First-principles data

## gas-phase reaction GeH2Me2 → GeHMe2 + H
ωB97M(2)//PBE0-D3(BJ) results
bond dissociation enthalpy, ΔH_298: 359.4 kJ/mol

## wurtzite AlN with B on 25% of the cation sites, with the dopants filling adjacent basal planes in turn, stress-free, Al36B12N48 cell
DFT-r2SCAN results
remark: not checked against measurements
lattice constant a: 3.096 Å
c lattice parameter: 4.727 Å

## the gas-phase silylation Sn(CH3)4 + SiH4 → Sn(SiH3)(CH3)3 + CH4
transition-state theory with Eckart tunneling on CCSD(T)//ωB97X-D3(BJ) results
remark: not checked against measurements; its basis overbinds saddles with such heavy atoms, so the barrier is probably too low
log10 k at 100 °C (high-pressure limit, k in cm³ molecule⁻¹ s⁻¹): -50.8
log10 k at 200 °C (high-pressure limit, k in cm³ molecule⁻¹ s⁻¹): -42.7
log10 k at 300 °C (high-pressure limit, k in cm³ molecule⁻¹ s⁻¹): -37.3
log10 k at 400 °C (high-pressure limit, k in cm³ molecule⁻¹ s⁻¹): -33.5

## amorphous Si3N4 with 4.3 NH2 and 4.3 NH per nm², carrying the product of N-H* + Ru(EtCp)2 → N-Ru(EtCp)* + EtCpH, H2 adsorbed, 1.16 nm² cell, gas at 10 Pa
transition-state theory on r2SCAN+rVV10 results
remark: not checked against measurements; one patch of a glass that a learned potential made; the precursor's own reaction is doubtful; the slab has a lower form
log10 of the fractional coverage of physisorbed or chemisorbed intact molecules in equilibrium with the gas at 250 °C, not counting reactions: -7.4

## ZrBr₃ (No. 193)
r2SCAN+rVV10//rev-vdW-DF2 results
remark: not checked against measurements; has imaginary modes; open d shells are described poorly without a U
enthalpy of formation at 298 K from solid Zr and Br₂ gas at 1 bar (harmonic approximation): -1.803 eV atom⁻¹

## low-density non-crystalline InGaZnO₄ (mass density 5.24 g/cm³), O atom (bonded to 3 In; 3.27 Å from the defect) at an O vacancy holding one H (charge -1; as H on metal; the missing O was bonded to 1 In, 1 Ga and 1 Zn; nearest metals Zn at 1.5 Å, Ga at 1.9 Å, In at 2.2 Å, Zn at 2.7 Å and In at 3.1 Å)
DFT-r2SCAN results
remark: such values missed their lab check; a learned potential made the glass; metals trap two of the electrons, and in HSE06 such forms are almost never as stable as charge +1
electric quadrupole coupling constant C_Q of the O-17 nucleus: 4.55 MHz
EFG asymmetry parameter η: 0.63

## an isolated pair of neutral C and Sc atoms, lowest electronic state found, positive if the Sc end is positive
scalar-relativistic r2SCAN results
permanent dipole moment (PDM) at R = 1.4 Å: 5.58 D
permanent dipole moment (PDM) at R = 1.5 Å: 5.97 D

## rock salt-type ZnO:Na,Sc (4.17% Na, 4.17% Sc, relative to all cations), cell and ions relaxed to zero stress, single Zn₄₄Na₂Sc₂O₄₈ SQS cell
DFT (LDA) results
remark: not checked against measurements
lattice constant a: 4.229 Å

## a free-standing (111) film of 3 cation layers cut from polar orthorhombic (Pca21) HfO2, polar axis c, with 4 H2O taken up on each face per 45 Å² cell
r2SCAN+rVV10 results
remark: not checked against measurements
mean nearest-neighbor cation–anion distance in cation layer 1 from the polarization's positive face: 2.117 Å
mean nearest-neighbor cation–anion distance in cation layer 2 from the polarization's positive face: 2.122 Å
mean nearest-neighbor cation–anion distance in cation layer 3 from the polarization's positive face: 2.126 Å

## zinc-blende ZnSe (F-43m), Cr on Zn's site
DFT-HSE06 results
remark: this method missed its lab check on levels
ZPL (e⁻ capture at q = +1): 1.93 eV
relaxation energy for electron capture in charge state +1: 0.37 eV
mean energy of the phonons coupled to electron capture by a center of charge +1: 24 meV
lower bound on the Huang–Rhys factor S for electron capture in charge state +1: 15.5
configuration-coordinate crossing-point barrier for electron capture by the +1 charge state: 1.66 eV
photoluminescence peak energy for radiative recombination of a conduction-band electron with the defect in charge state +1: 1.56 eV

## amorphous SiO₂ surface with 4.1 OH groups per nm², band of the antisymmetric deformation of CH3 bonded to C (2 modes per cell) at the reacting site after the step O-H* + Si(nPr)(OMe)3 → O-Si(nPr)(OMe)2* + MeOH, slab model with a cell area of 1.5 nm²
DFT-PBEsol results
remark: not checked against measurements; one small patch, and a learned potential made the glass; the product may have lower forms; rough, from few k-points
absolute IR intensity A per cell (E ∥ surface, both directions summed): 17 km/mol

## Ti-adsorbed γ-TiAl(110), Al-terminated, periodic surface cell of 1.37 square nanometres
r2SCAN+rVV10//rev-vdW-DF2 results
remark: not checked against measurements; lies above a mixture of thinner and denser layers in rev-vdW-DF2; the slab's lower magnetic state isn't used
mean energy of formation per adsorbate from Ti(s) at 16.1 per nm²: 0.14 eV